Calculations on Zr2CSi [Pmc21] with r2SCAN yield a volume of 14.7 Å³/atom.